First-principles data

Compound & Space group & Case & Theory & Remark & Result \\
\hline
LaPb2TaO6 & C2/m & +1.5% biaxial strain in the (001) plane & MACE-MPA-0 (machine-learned potential) & - & elastic strain energy 2.803 meV per atom; direction-averaged in-plane stress σip (positive for tension) 1.831 GPa \\
Ga3AlAs4 & #115 & under biaxial strain of +1% in the (001) plane & r2SCAN+D3(BJ) & - & elastic strain energy 1.727 meV per atom; direction-averaged in-plane stress σip (positive for tension) 1.213 GPa \\
Bi3Te2S & #164 & under biaxial strain of -1.6% in the (0001) plane & PBE+D3(BJ) & - & elastic strain energy 3.622 meV per atom; direction-averaged in-plane stress σip (positive for tension) -1.181 GPa \\
AuCuPd & #10 & +3.6% shear deformation between [100] and [010] & MACE-MPA-0 (machine-learned potential) & - & elastic strain energy 3.611 meV per atom; shear component of the stress tensor 2.091 GPa \\
TaZrSi2 & #166 & under biaxial strain of +2% in the (0001) plane & MACE-MPA-0 (machine-learned potential) & - & elastic strain energy 6.700 meV per atom; direction-averaged in-plane stress σip (positive for tension) 2.940 GPa \\
BaSrZr2O6 & #25 & uniaxial strain ∥ [001]: -3% & DFT-PBEsol & - & elastic strain energy 10.86 meV per atom; axial stress under uniaxial loading (tensile positive) -8.864 GPa \\
RbLuSe2 & #166 & uniaxial strain ∥ [0001]: +1.5% & DFT-PBEsol & - & elastic strain energy 1.303 meV per atom; axial stress under uniaxial loading (tensile positive) 0.945 GPa \\
KH3F4 & #167 & under uniaxial strain of +4.5% in the [1-100] direction, other dimensions fixed & PET-MAD-S 1.6 (machine-learned potential) & doubtful: it relaxed to a cell whose proportions differ from the given one's by over 8% & elastic strain energy 3.605 meV per atom; axial stress under uniaxial loading (tensile positive) 2.147 GPa \\
Ta3W2C5 & #12 & under biaxial strain of -1.5% in the (001) plane & PET-OMat-S (machine-learned potential) & - & elastic strain energy 7.190 meV per atom; direction-averaged in-plane stress σip (positive for tension) -8.552 GPa \\
In3GaN4 & #6 & uniaxial strain ∥ [010]: +1% & MACE-MPA-0 (machine-learned potential) & - & elastic strain energy 0.712 meV per atom; axial stress under uniaxial loading (tensile positive) 1.523 GPa \\
TiCrCo2Sb2 & #160 & uniaxial strain ∥ [11-20]: +1.5% & SevenNet-0 (machine-learned potential) & - & elastic strain energy 1.072 meV per atom; axial stress under uniaxial loading (tensile positive) 1.397 GPa \\
cubic ZnS & - & under biaxial strain of -3.6% in the (001) plane & PET-OMat-S (machine-learned potential) & - & elastic strain energy 15.76 meV per atom; direction-averaged in-plane stress σip (positive for tension) -3.556 GPa \\
Zr2VRu3Si3 & Amm2 & +3% uniaxial strain along [001] & SevenNet-0 (machine-learned potential) & - & elastic strain energy 5.839 meV per atom; axial stress under uniaxial loading (tensile positive) 4.164 GPa \\
In6WO12 & #148 & under biaxial strain of -1.5% in the (0001) plane & MACE-MPA-0 (machine-learned potential) & - & elastic strain energy 4.269 meV per atom; direction-averaged in-plane stress σip (positive for tension) -3.618 GPa \\
InZnSiN3 & #9 & under biaxial strain of -1.2% in the (001) plane & MACE-MPA-0 (machine-learned potential) & - & elastic strain energy 3.673 meV per atom; direction-averaged in-plane stress σip (positive for tension) -4.127 GPa \\
Zn3HgSe4 & #6 & under biaxial strain of -1% in the (010) plane & MACE-MPA-0+D3(BJ) (machine-learned potential) & - & elastic strain energy 1.466 meV per atom; direction-averaged in-plane stress σip (positive for tension) -0.959 GPa \\
Si3C2Ge & #44 & uniaxial strain ∥ [100]: -0.8% & DFT-PBEsol & doubtful & elastic strain energy 0.544 meV per atom \\
quartz (SiO2) & #154 & under biaxial strain of +2% in the (0001) plane, other dimensions fixed & non-SCC DFTB (tight binding) & - & elastic strain energy 2.269 meV per atom; direction-averaged in-plane stress σip (positive for tension) 1.417 GPa \\
ZnHgTe2 & P-4m2 & +1.5% biaxial strain in the (001) plane, other dimensions held & WC & - & elastic strain energy 3.587 meV per atom; direction-averaged in-plane stress σip (positive for tension) 1.402 GPa \\
Hf4AlN3 & #194 & under biaxial strain of +0.5% in the (0001) plane & PET-MAD-S 1.6 (machine-learned potential) & - & elastic strain energy 0.655 meV per atom; direction-averaged in-plane stress σip (positive for tension) 1.552 GPa \\
Nb3Mo3Co7 & #160 & uniaxial strain ∥ [0001]: +2% & MACE-MPA-0 (machine-learned potential) & - & elastic strain energy 4.232 meV per atom; axial stress under uniaxial loading (tensile positive) 5.115 GPa \\
HfTiO4 & #7 & uniaxial strain ∥ [100]: +1% & MACE-MPA-0+D3(BJ) (machine-learned potential) & - & elastic strain energy 0.934 meV per atom; axial stress under uniaxial loading (tensile positive) 2.759 GPa \\
γ-TiH & #131 & under biaxial strain of +1.2% in the (001) plane & MACE-MPA-0 (machine-learned potential) & - & elastic strain energy 0.846 meV per atom; direction-averaged in-plane stress σip (positive for tension) 1.099 GPa \\
Hg4GaVO8 & #22 & +5.4% shear deformation between [001] and [010] & PET-OMAD-S+D3(BJ) (machine-learned potential) & - & elastic strain energy 0.589 meV per atom; shear component of the stress tensor 0.270 GPa \\
Zr2Ag & #139 & uniaxial strain ∥ [100]: +1% & MEAM (force field) & - & elastic strain energy 0.309 meV per atom; axial stress under uniaxial loading (tensile positive) 0.450 GPa \\
AlBNP & #187 & under biaxial strain of -1.6% in the (0001) plane & PBE+D3(BJ) & - & elastic strain energy 14.20 meV per atom; direction-averaged in-plane stress σip (positive for tension) -10.42 GPa \\
In6As5Sb & #6 & +4.5% shear deformation between [010] and [100] & DFT-PBE & - & elastic strain energy 4.896 meV per atom; shear component of the stress tensor 1.150 GPa \\
YInF6 & #123 & under biaxial strain of -0.75% in the (110) plane & r2SCAN+SOC & - & elastic strain energy 0.961 meV per atom; direction-averaged in-plane stress σip (positive for tension) -1.058 GPa \\
Na4MgAu & I422 & -1.5% biaxial strain in the (110) plane & MACE-MPA-0 (machine-learned potential) & - & elastic strain energy 1.614 meV per atom; direction-averaged in-plane stress σip (positive for tension) -0.610 GPa \\
MgTlH3 & #221 & under biaxial strain of +3% in the (110) plane & DFT-PBE & - & elastic strain energy 5.932 meV per atom; direction-averaged in-plane stress σip (positive for tension) 2.463 GPa \\
CoPt2Ni & #156 & under biaxial strain of -1.5% in the (0001) plane & EAM (force field) & - & elastic strain energy 6.321 meV per atom; direction-averaged in-plane stress σip (positive for tension) -5.311 GPa \\
TiB & #62 & under biaxial strain of +3% in the (100) plane, other dimensions fixed & DFT-PBE & doubtful & elastic strain energy 29.07 meV per atom \\